{"compound": "orthorhombic ZrSiGe2S8", "space_group": "Immm, orthorhombic", "method": "PBEsol", "density of states within about 0.4 eV of the Fermi energy [states/eV per atom]": 0.323}
{"compound": "copper monoxide (CuO)", "system": "2D sheet", "method": "rVV10", "density of states within about 0.2 eV of the Fermi energy [states/eV per atom]": 0.499}
{"compound": "orthorhombic PbRuO3", "space_group": "Imma, orthorhombic", "method": "PBE", "net magnetic moment μ [μB per atom]": 0.32}
{"compound": "hexagonal NiAl7", "space_group": "P-6m2, hexagonal", "system": "+0.75% biaxial strain in the (0001) plane", "method": "PBEsol", "lattice parameter along the a axis [Å]": 2.851, "unit-cell edge length c [Å]": 17.52, "ρ [g/cc]": 3.334, "⟨d_NN⟩ [Å]": 2.691, "d_min(Al–first shell) [Å]": 2.444, "longest center-to-vertex distance in the Al coordination polyhedron [Å]": 2.852}